We ran r²SCAN+U on BaNi2HfO6 [Pmna] and found that its formation energy per atom is -2.27 eV atom⁻¹.

When NiRuTaO<sub>6</sub> [Pmn2<sub>1</sub>, No. 31] is calculated with r²SCAN+U, the net magnetization is 0.00 μB per atom.

When CoGaGe<sub>2</sub> [P4/nmm, No. 129] is calculated with r²SCAN, the formation energy per atom is 0.00 eV atom⁻¹.

We ran r²SCAN+rVV10 on CaSnGe<sub>2</sub>Se<sub>4</sub> [P4/mmm, No. 123] and found that its shear modulus G is 35 GPa and its Young's modulus (Y) is 87 GPa.

We ran HSE06 on CaV2O6 [C2/m] and found that its calculated band gap E<sub>g</sub> is 4.44 eV.

We ran r²SCAN on Sr<sub>2</sub>Ge<sub>2</sub>Si [Cmcm, No. 63] and found that its density ρ is 4.47 g/cc, its E<sub>hull</sub> (compound itself excluded from the hull) is 49 meV atom⁻¹, its crystal binding energy relative to isolated atoms is 3.74 eV atom⁻¹ and its N(E<sub>F</sub>) is 0.43 per eV per atom.

We ran G0W0@r²SCAN (with r²SCAN's spin-orbit coupling added) on K2TeSe3 [P21/c] and found that its calculated direct bandgap E<sub>g</sub>,dir (G0W0 with SOC) is 3.18 eV and its calculated G0W0+SOC direct–fundamental gap difference is 0.07 eV.

When ZrTa<sub>2</sub>Zn [P4/nmm, No. 129] (NM calculation) is calculated with r²SCAN, the atomic volume is 18.4 Å³ per atom.

When anatase titanium(IV) oxide [I4<sub>1</sub>/amd, No. 141] is calculated with r²SCAN+U, the net magnetization is 0.00 μB per atom.

When RaOs<sub>2</sub>O<sub>6</sub> [P-31m, No. 162] is calculated with r²SCAN, the atomic volume is 15.8 Å³ per atom.

When CuV<sub>12</sub>O<sub>30</sub> [C2/m, No. 12] is calculated with r²SCAN, the atomic volume is 12.5 Å³ per atom.

When HfMoRu [Cmmm] is calculated with r²SCAN, the formation energy per atom is -0.56 eV atom⁻¹.

We ran r²SCAN+rVV10 on YBiIn<sub>2</sub>O<sub>6</sub> [P31m, No. 157] and found that its density ρ is 7.19 g/cc, its E<sub>hull</sub> (compound itself excluded from the hull) is 47 meV atom⁻¹ and its crystal binding energy relative to isolated atoms is 5.16 eV atom⁻¹.

We ran spin-polarised G0W0@HSE06 on Ruddlesden–Popper Sr<sub>3</sub>V<sub>2</sub>O<sub>7</sub> and found that its energy of the lowest unoccupied d state relative to the CBM (G0W0 on HSE06) is 0.00 eV.

When YScZrO<sub>5</sub> [P2<sub>1</sub>/c, No. 14] is calculated with r²SCAN, the density ρ is 5.13 g/cc, the E<sub>hull</sub> (compound itself excluded from the hull) is 63 meV atom⁻¹ and the crystal binding energy relative to isolated atoms is 7.28 eV atom⁻¹.

When the (210) facet of Cu<sub>6</sub>GeWS<sub>8</sub> [F-43m, No. 216] is calculated with r²SCAN, the γ<sub>surf</sub> is 0.53 J m-2.